When Mg6NiIn2 in P-62m is calculated with r2SCAN meta-GGA, the ε2 at 0.5 eV excluding the intraband (Drude) term is 100, the ε2 at 0.75 eV excluding the intraband (Drude) term is 84, the ε2 at 1 eV excluding the intraband (Drude) term is 44, the ε2 at 1.25 eV excluding the intraband (Drude) term is 26, the ε2 at 1.5 eV excluding the intraband (Drude) term is 41 and the ε2 at 2 eV excluding the intraband (Drude) term is 28.

When GaSbTe2 in R-3m is calculated with r2SCAN+rVV10, the ε2 at 3 eV excluding the intraband (Drude) term is 9.8 and the ε2 at 5 eV excluding the intraband (Drude) term is 1.7.

We ran r2SCAN meta-GGA on Sc2MgRh2 intermetallic in Immm and found that its ε2 at 0.5 eV excluding the intraband (Drude) term is 36, its ε2 at 0.75 eV excluding the intraband (Drude) term is 49, its ε2 at 1 eV excluding the intraband (Drude) term is 30, its ε2 at 1.25 eV excluding the intraband (Drude) term is 16, its ε2 at 1.5 eV excluding the intraband (Drude) term is 15 and its ε2 at 2 eV excluding the intraband (Drude) term is 19.

We ran r2SCAN+U on SnTaV2O8 (tin tantalum vanadium oxide) in Cmmm and found that its ε2 at 3 eV excluding the intraband (Drude) term is 1.8 and its ε2 at 5 eV excluding the intraband (Drude) term is 3.8.

When CuGaAl intermetallic in F-43m is calculated with r2SCAN meta-GGA, the ε2 at 3 eV excluding the intraband (Drude) term is 24 and the ε2 at 5 eV excluding the intraband (Drude) term is 5.9.

When TaNi5Zn2 in I4/mmm is calculated with r2SCAN meta-GGA, the ε2 at 0.5 eV excluding the intraband (Drude) term is 60, the ε2 at 0.75 eV excluding the intraband (Drude) term is 26, the ε2 at 1 eV excluding the intraband (Drude) term is 32, the ε2 at 1.25 eV excluding the intraband (Drude) term is 37, the ε2 at 1.5 eV excluding the intraband (Drude) term is 33 and the ε2 at 2 eV excluding the intraband (Drude) term is 45.

We ran r2SCAN meta-GGA on Y3ZnGa2 in P-3m1 and found that its ε2 at 3 eV excluding the intraband (Drude) term is 15 and its ε2 at 5 eV excluding the intraband (Drude) term is 5.8.

When YPt2O4 (yttrium platinum oxide) in I4_1/a is calculated with r2SCAN meta-GGA, the ε2 at 0.5 eV excluding the intraband (Drude) term is 6.9, the ε2 at 0.75 eV excluding the intraband (Drude) term is 3.0, the ε2 at 1 eV excluding the intraband (Drude) term is 1.7, the ε2 at 1.25 eV excluding the intraband (Drude) term is 1.9, the ε2 at 1.5 eV excluding the intraband (Drude) term is 2.0 and the ε2 at 2 eV excluding the intraband (Drude) term is 1.6.

When Sc3Ir intermetallic in Immm is calculated with r2SCAN meta-GGA, the ε2 at 3 eV excluding the intraband (Drude) term is 11 and the ε2 at 5 eV excluding the intraband (Drude) term is 9.1.

When ZrRhPdZn intermetallic in F-43m is calculated with r2SCAN meta-GGA, the ε2 at 0.5 eV excluding the intraband (Drude) term is 83, the ε2 at 0.75 eV excluding the intraband (Drude) term is 29, the ε2 at 1 eV excluding the intraband (Drude) term is 30, the ε2 at 1.25 eV excluding the intraband (Drude) term is 15, the ε2 at 1.5 eV excluding the intraband (Drude) term is 14 and the ε2 at 2 eV excluding the intraband (Drude) term is 10.

We ran r2SCAN meta-GGA on Mn23C6 (manganese carbide) in Fm-3m and found that its ε2 at 0.5 eV excluding the intraband (Drude) term is 61, its ε2 at 0.75 eV excluding the intraband (Drude) term is 53, its ε2 at 1 eV excluding the intraband (Drude) term is 44, its ε2 at 1.25 eV excluding the intraband (Drude) term is 40, its ε2 at 1.5 eV excluding the intraband (Drude) term is 31 and its ε2 at 2 eV excluding the intraband (Drude) term is 27.

We ran r2SCAN meta-GGA on BaZnSn in P63/mmc and found that its ε2 at 0.5 eV excluding the intraband (Drude) term is 7.2, its ε2 at 0.75 eV excluding the intraband (Drude) term is 7.5, its ε2 at 1 eV excluding the intraband (Drude) term is 8.9, its ε2 at 1.25 eV excluding the intraband (Drude) term is 24, its ε2 at 1.5 eV excluding the intraband (Drude) term is 24 and its ε2 at 2 eV excluding the intraband (Drude) term is 11.

When La2Ru3B5 (lanthanum ruthenium boride) in C2 is calculated with r2SCAN meta-GGA, the ε2 at 0.5 eV excluding the intraband (Drude) term is 31, the ε2 at 0.75 eV excluding the intraband (Drude) term is 25, the ε2 at 1 eV excluding the intraband (Drude) term is 25, the ε2 at 1.25 eV excluding the intraband (Drude) term is 22, the ε2 at 1.5 eV excluding the intraband (Drude) term is 22 and the ε2 at 2 eV excluding the intraband (Drude) term is 17.

We ran r2SCAN meta-GGA on WNi5Zn4 intermetallic in P4/mmm and found that its ε2 at 0.5 eV excluding the intraband (Drude) term is 83, its ε2 at 0.75 eV excluding the intraband (Drude) term is 69, its ε2 at 1 eV excluding the intraband (Drude) term is 32, its ε2 at 1.25 eV excluding the intraband (Drude) term is 27, its ε2 at 1.5 eV excluding the intraband (Drude) term is 23 and its ε2 at 2 eV excluding the intraband (Drude) term is 18.

We ran r2SCAN meta-GGA on orthorhombic ZrRuP and found that its ε2 at 3 eV excluding the intraband (Drude) term is 16 and its ε2 at 5 eV excluding the intraband (Drude) term is 12.

When Ca2Rh4Ga3Ge (calcium rhodium gallium germanide) in P-4m2 is calculated with r2SCAN meta-GGA, the ε2 at 3 eV excluding the intraband (Drude) term is 7.8 and the ε2 at 5 eV excluding the intraband (Drude) term is 4.4.